Computed values

compound	symmetry	case	theory	remark	isotropic ²⁹Si hyperfine coupling a [MHz]	axial ²⁹Si hyperfine coupling b (A∥ = a + 2b) [MHz]
4H-SiC	P63mc	B on C's site next to Sc on Si's site, 4H polytype, charge -1, spin 1/2, on the hexagonal site of C and the quasi-cubic site of Si, about Cs symmetry, nucleus: Si with 4 C at 1.86 to 1.89 Å, 4.52 Å from the atom with the most spin, mean of 2 alike	HSE06 hybrid DFT	the isotropic part lacks core polarization	-15.8	-2.27
diamond cubic Si	Fd-3m	Au on Si's site next to interstitial vanadium (V, which isn't a vacancy), charge +2, spin 1, about C2v symmetry, nucleus: Si with 4 Si at 2.35 to 2.36 Å, 4.8 Å from the atom with the most spin, mean of 2 alike	DD-PBE0 on HSE06 geometries	the isotropic part lacks core polarization	-9.41	0.58
Si2N2O	Cmc21	P on Si's site next to P on Si's site, charge -1, spin 1/2, about C1 symmetry, nucleus: Si with 1 O at 1.63 Å and 3 N at 1.71 to 1.74 Å, 2.98 Å from the atom with the most spin	PBEsol on HSE06 geometries	this charge is never the stable one; the isotropic part lacks core polarization	-59.1	-2.65
α-quartz silica	P3221	S substitutional on O paired with a C substitutional on Si, charge -1, spin 1/2, about C1 symmetry, nucleus: Si with 4 O at 1.61 to 1.63 Å, 2.62 Å from the atom with the most spin	r²SCAN on HSE06 geometries	a lower, rearranged state exists; the isotropic part lacks core polarization	-5.46	-1.65
zinc-blende Si0.5Ge0.5	-	O at an interstitial site paired with F at an interstitial site, an ordered alloy, charge 0, spin 1/2, about Cs symmetry, nucleus: Si with 1 O at 1.62 Å, 1 F at 1.69 Å and 2 Ge at 2.37 Å, 2.85 Å from the atom with the most spin	PBEsol on HSE06 geometries	this charge is never the stable one; sensitive to the k-mesh; the isotropic part lacks core polarization	-8.02	-3.37
beta-silicon nitride	-	Mg substitutional on Si paired with a Ge substitutional on Si, charge -1, spin 1/2, about Cs symmetry, nucleus: Si with 4 N at 1.65 to 1.77 Å, 3.48 Å from the atom with the most spin, mean of 2 alike	DD-PBE0 on HSE06 geometries	the isotropic part lacks core polarization	3.20	-0.44
cubic gallium phosphide	-	Ga vacancy paired with a Si substitutional on Ga, charge 0, spin 1, about Cs symmetry, nucleus: Si with 4 P at 2.23 to 2.30 Å, part of the defect, 4.55 Å from the atom with the most spin	HSE06 hybrid DFT	the isotropic part lacks core polarization	3.48	0.19
HfSiO4	I41/amd	La on Hf's site, charge +1, spin 1, about C1 symmetry, nucleus: Si with 4 O at 1.60 to 1.65 Å, 1.65 Å from the atom with the most spin, mean of 2 alike	PBEsol on HSE06 geometries	the defect's images may have set the spin's place; the isotropic part lacks core polarization	9.54	-0.34